Computed values

1. fluorinated monoclinic HfO2(-111), with 18.3 F per nm², Zr atom (bonded to 4 Cl, and to 3 F of the surface) of intact adsorbed ZrCl4, coverage 0.76 per nm²: r2SCAN ΔSCF on r2SCAN+rVV10 geometries (remark: not checked against measurements; the surface is metastable, as it has a lower form; partly dissociated, with a bond stretched by over 18%; less sure for a transition metal in a compound) core-level Zr 3d5/2 binding-energy shift (relative to Zr bonded to 4 Cl in gaseous ZrCl4) -0.49 eV, initial-state part of the Zr 3d5/2 shift (relative to Zr bonded to 4 Cl in gaseous ZrCl4) 0.40 eV, final-state (screening) part of the Zr 3d5/2 shift (relative to Zr bonded to 4 Cl in gaseous ZrCl4) -0.89 eV
2. clean ($\bar{1}$11)-oriented monoclinic ZrO$_2$ surface, surface Zr atom (bonded to 6 O, and to C of the adsorbate; 1.3 Å below the adsorbate-free surface's top heavy atom; one of 3 alike) beside intact adsorbed MgCp2, adsorbate coverage of 0.75 per nm²: r2SCAN ΔSCF on r2SCAN+rVV10 geometries (remark: its lab check passed, but had no case like this; partly dissociated, with a bond stretched by over 18%; less sure for a transition metal in a compound) core-level Zr 3d5/2 binding-energy shift (relative to the substrate's own line) 0.00 eV, initial-state part of the Zr 3d5/2 shift (relative to the substrate's own line) 0.11 eV, final-state (screening) part of the Zr 3d5/2 shift (relative to the substrate's own line) -0.11 eV
3. H-terminated Ge(100)-(2×1) (one H per dimer atom), Zr atom (in C9H17N2Zr; bonded to 2 N and 5 C, and to Ge of the surface) of the adsorbed product of the step Ge-H* + ZrCp(NMe2)3 → Ge-Zr(C5H5)(NMe2)2* + HNMe2, adsorbate coverage of 0.78 per nm²: HSE06 ΔSCF on r2SCAN+rVV10 geometries (remark: not checked against measurements; the product may have lower forms; less sure for a transition metal in a compound) core-level Zr 3d5/2 binding-energy shift (relative to Zr bonded to 3 N and 5 C in gaseous ZrCp(NMe2)3) -0.37 eV
4. clean C54-TiSi$_2$(001), Zr atom (in C9H17N2Zr; bonded to 2 N and 5 C, and to 2 Si and Ti of the surface) of reacted ZrCp(NMe2)3 (split into C9H17N2Zr (on Si and Ti) and C2H6N (on Ti)), adsorbate coverage of 0.64 per nm²: RPBE ΔSCF on r2SCAN+rVV10 geometries (remark: not checked against measurements; the thin slab distorts; the surface is metastable, as it has a lower form; other products may be lower; less sure for a transition metal in a compound) core-level Zr 3d5/2 binding-energy shift (relative to Zr bonded to 3 N and 5 C in gaseous ZrCp(NMe2)3, after adding the adsorbate-free surface's work function) -1.61 eV
5. (101) face of alpha-cristobalite SiO$_2$ carrying 4.9 hydroxyls per square nanometre as single silanols, Zr atom (in C9H17N2O3Zr; bonded to 2 N and 5 C, and to O of the surface) of the adsorbed product of the step O-Zr(C5H5)(NMe2)2* + O3 → O-Zr(C5H5)(NMe2)(NMeCH2-OOOH)* (earlier: ZrCp(NMe2)3 binds at O-H and loses NMe2 as HNMe2), adsorbate coverage of 0.61 per nm²: HSE06 ΔSCF on r2SCAN+rVV10 geometries (remark: not checked against measurements; the product may have lower forms; less sure for a transition metal in a compound) core-level Zr 3d5/2 binding-energy shift (relative to Zr bonded to 3 N and 5 C in gaseous ZrCp(NMe2)3) 1.24 eV